Computed values

Calculations on Pbcn Mo2C(010) on P63mc GaN(10-10) with r2SCAN+rVV10 yield a shortest interfacial contact distance of 2.00 Å and an interface dipole of 0.346 eV.
Calculations on the ZrO2(001) (tetragonal zirconia type)/Ta(110) interface with r2SCAN+rVV10 with HSE06 band edges yield a Schottky barrier to the conduction band of 1.09 eV.
Calculations on a SrSe(100)/Te(10-10) heterostructure with r2SCAN+rVV10 with HSE06 band edges yield a valence-band offset (SrSe minus Te) of -0.822 eV and a conduction-band offset (SrSe minus Te) of 1.71 eV.
With r2SCAN+rVV10, we obtain for the spinel-structured MgGa2O4(001)/Pt(001) interface (remark: this method failed a lab check: a work of adhesion's change between two substrates) a work of separation W_sep of 1.13 J/m^2, a work of adhesion (capped at twice the metal surface energy) of 1.13 J/m^2 and a contact angle of 123 deg.
With a dielectric-dependent hybrid with spin–orbit coupling, we obtain for the Y0.5Bi0.5ScO3/Sr0.5Pb0.5Hf0.5Ti0.5O3 interface grown on SrTiO3(001) a valence-band offset (Y0.5Bi0.5ScO3 minus Sr0.5Pb0.5Hf0.5Ti0.5O3) of 0.270 eV, a calculated energy gap of Y0.5Bi0.5ScO3 of 4.16 eV and a calculated energy gap of Sr0.5Pb0.5Hf0.5Ti0.5O3 of 3.35 eV.
Calculations on PtSi/GaAs(110) with r2SCAN with HSE06 band edges (remark: this method failed a lab check: a barrier's change between two contacts on one III–V crystal; this method failed a lab check: a barrier's change between two nitrides or other such compounds on Si or Ge) yield a Schottky barrier to the conduction band of 0.652 eV and a Schottky barrier to the valence band of 0.574 eV.
Calculations on Cu2CdSnS4(001) with a KZnF3(100) overlayer with r2SCAN+rVV10 yield a work of separation W_sep of 0.546 J/m^2, a shortest interfacial contact distance of 2.22 Å and an interface dipole of 0.239 eV.
Calculations on Tl/InAs(110) with r2SCAN with HSE06 band edges (remark: this method failed a lab check: a barrier's change between two contacts on one III–V crystal; this method failed a lab check: a barrier's change between two nitrides or other such compounds on Si or Ge) yield a Schottky barrier to the conduction band of -0.304 eV and a Schottky barrier to the valence band of 0.554 eV.
Calculations on a Nb3Te4(11-20)/MoO3(100) Schottky contact with r2SCAN+rVV10 with HSE06 band edges (remark: this method failed a lab check: a barrier's change between two metals on one substrate) yield a Schottky barrier to the conduction band of 0.289 eV and a Schottky barrier to the valence band of 2.91 eV.
Calculations on rhombohedral Hf4Os3Zn in R-3m, rhombohedral with r2SCAN yield an enthalpy of formation of -0.64 eV per atom.
Calculations on tetragonal Cd6OS5 in P-4m2, tetragonal with HSE06 with spin-orbit coupling where it matters, at 300 K yield an n-type DOS effective mass m_d* at the HSE06 level of 0.17 m_0.
With r2SCAN+rVV10 with HSE06 band edges, we obtain for MoO3/SiH bilayer (remark: unreliable, as it has next to no gap; this method failed a lab check: barrier for holes) a valence-band offset (SiH minus MoO3) of 2.40 eV.
Calculations on the (101) surface of monoclinic AgTi2NbTe6 in C2/m, monoclinic with r2SCAN yield a γ_surf of 0.20 J/m^2.
Calculations on Y0.8Hf0.2O0.97N0.42 deposited on 4H-SiC with r2SCAN with hybrid band edges (remark: a learned potential made the glass) yield a ΔE_v (barrier for holes from 4H-SiC into Y0.8Hf0.2O0.97N0.42) of 0.840 eV.
Calculations on MgAl2O4(110) with a bcc W(110) overlayer with r2SCAN+rVV10 (remark: this method failed a lab check: work of separation) yield a work of separation W_sep of 1.80 J/m^2.
With r2SCAN, we obtain for rhombohedral Hf2TaN in R-3m, rhombohedral an enthalpy of formation of -0.94 eV per atom.
In the lab, W on SiO2 (amorphous) shows a Schottky barrier for electrons of 3.6 eV (film, 300 K, photoelectric threshold, metal into oxide, internal photoemission). With r2SCAN+rVV10 with HSE06 band edges, we obtain for W(110) on SiO2(0001) (quartz structure) a Schottky barrier to the conduction band of 2.48 eV.
With r2SCAN+rVV10, we obtain for BaSnO3(100) with a Pd(100) overlayer a shortest interfacial contact distance of 2.16 Å and an interface dipole of 0.500 eV.
With r2SCAN+rVV10, we obtain for Ca2SnO4(101) with a RbCl(100) overlayer, fit 2 a work of separation W_sep of 0.446 J/m^2, a shortest interfacial contact distance of 2.65 Å and an interface dipole of -0.510 eV.
Calculations on the BiScO3/CaHf0.5Sn0.5O3 interface grown on YLuO3(001) with a dielectric-dependent hybrid with spin–orbit coupling (remark: this method failed a lab check: barrier for electrons) yield a conduction-band offset (CaHf0.5Sn0.5O3 minus BiScO3) of 1.58 eV.
With r2SCAN+rVV10, we obtain for As2S3(010) with a SrF2(110) overlayer a work of separation W_sep of 0.394 J/m^2, a shortest interfacial contact distance of 2.69 Å and an interface dipole of -0.627 eV.
With HSE06 with spin–orbit coupling, we obtain for the Zn0.125Cd0.875Se/Zn0.3125Cd0.1875Mg0.5Se interface grown on Zn0.25Cd0.75Se(001) a conduction-band offset (Zn0.3125Cd0.1875Mg0.5Se minus Zn0.125Cd0.875Se) of 0.745 eV, a valence-band offset (Zn0.125Cd0.875Se minus Zn0.3125Cd0.1875Mg0.5Se) of 0.335 eV, a calculated energy gap of Zn0.125Cd0.875Se of 1.44 eV and a calculated energy gap of Zn0.3125Cd0.1875Mg0.5Se of 2.52 eV.
With r2SCAN+rVV10 with HSE06 band edges, we obtain for a BeO(10-10)/FeSi(100) heterostructure a valence-band offset (BeO minus FeSi) of -3.73 eV and a conduction-band offset (BeO minus FeSi) of 4.41 eV.
Calculations on a ZnSe(110)/MgAl2Se4(0001) heterostructure, fit 2 with r2SCAN+rVV10 with HSE06 band edges yield a valence-band offset (ZnSe minus MgAl2Se4) of -0.737 eV and a conduction-band offset (ZnSe minus MgAl2Se4) of -0.353 eV.